DFT results

## Ga₄GeS₇(010) surface (space group Pc, No. 7), terminated by GaS over Ge
DFT (r2SCAN) results
specific surface energy: 0.29 J m-2

## Dy₂OS₂ (space group P2₁/c, No. 14), N_S defect, 4e site (0.42, 0.22, 0.47)
r2SCAN with HSE06 band edges results
PL band width W(300 K) for electron capture by the 0 state: 0.59 eV

## SrSc₂S₄(101) surface (space group Pnma, No. 62), terminated by S over ScS, S and S, from the bulk band edges
DFT (r2SCAN) results
electron affinity (EA): 4.73 eV

## Ba₂InO₃F (space group P4/nmm, No. 129), F_O defect, Wyckoff site 2c, atomic coordinates 0.25, 0.25, 0.92
r2SCAN with HSE06 band edges results
remark: further charges may be stable
(+/-) level relative to the valence band maximum: 3.16 eV
(+/-) level's depth below the conduction band minimum: 0.46 eV

## Bi4In2S9 (space group P-3c1), In vacancy, in the growth that favours it most
r2SCAN+rVV10 with HSE06 band edges results
ΔEf(q = +3) with the Fermi energy at the VBM: -0.14 eV
ΔEf(q = +2) with the Fermi energy at the VBM: 0.35 eV
ΔEf(q = +1) with the Fermi energy at the VBM: 0.59 eV
ΔEf(q = -1) with the Fermi energy at the VBM: 1.80 eV
ΔEf(q = -3) with the Fermi energy at the VBM: 2.50 eV

## NbVF₆(101) surface (space group P-1, No. 2), terminated by half a plane of F over F, from the bulk band edges
r2SCAN+U results
valence band maximum below the vacuum level: 4.73 eV

## Y₃PtAl₃Ge₂(11-20) surface (space group P-62m, No. 189), terminated by 2 Al over PtGe₂
DFT (r2SCAN) results
electron work function: 3.97 eV

## Pb₃SnTe₄(110) surface (space group P4/mmm, No. 123), terminated by Pb₃SnTe₄ over Pb₃SnTe₄, from the bulk band edges
r2SCAN+rVV10 results
valence band maximum below the vacuum level: 4.18 eV

## V₇Ge(110) surface (space group Pm-3, No. 200), terminated by half a plane of V over 2 V and VGe
DFT (r2SCAN) results
mean in-plane tensile surface stress: 1.3 N/m

## Cu3VTe3S (space group R3m), (10-11) surface, ending in half a plane of Cu over 2 Te, from the bulk band edges
DFT (r2SCAN) results
electron affinity (EA): 3.55 eV

## MoTe₂O₇(010) surface (space group P2₁/c, No. 14), terminated by O over O, Te, O and MoO, from the bulk band edges
hybrid DFT (HSE06) results
valence band maximum below the vacuum level: 8.56 eV

## Fe₃Al₂Si₃(010) surface (space group P-1, No. 2), terminated by Si over Al, from the bulk band edges
hybrid DFT (HSE06) results
electron affinity (EA): 3.61 eV